Simulation summary

Be₂ZnHgS₄ (No. 111), +1% biaxial strain in the (001) plane, other dimensions held by DFT-HSE06 (remark: without LO-TO splitting) -> highest Γ-point phonon frequency 533 cm-1
GaAl₂B₂N₅ (No. 8) by DFT-PBEsol (remark: without LO-TO splitting) -> highest Γ-point phonon frequency 992 cm-1
Sn₄HfS₄Se₆ (No. 156), on the lattice of Sn4GeS4Se6 by PET-OMAD-S+D3(BJ) (machine-learned potential) (remark: doubtful: it relaxed to a cell whose proportions differ from the given one's by over 8%; without LO-TO splitting) -> highest Γ-point phonon frequency 328 cm-1
A15 V₃Al, +1.5% uniaxial strain along [110] by MACE-MPA-0 (machine-learned potential) (remark: doubtful: the cells may differ in a second way, such as a distortion that only some of them made, so their differences needn't come from the stated change; without LO-TO splitting) -> highest Γ-point phonon frequency 301 cm-1
CoMn (No. 221) by MEAM (force field) (remark: without LO-TO splitting) -> highest Γ-point phonon frequency 227 cm-1
NaIrSSe (R3m) by PET-OMAD-S (machine-learned potential) (remark: without LO-TO splitting) -> highest Γ-point phonon frequency 333 cm-1
Ba₂ZnTe₂F₂ (No. 115), +3.38% shear strain between [001] and [100] by DFT-PBEsol (remark: without LO-TO splitting) -> highest Γ-point phonon frequency 256 cm-1
MgSc₂Ti (No. 123) by vdW-DF3-opt2 (remark: without LO-TO splitting) -> highest Γ-point phonon frequency 258 cm-1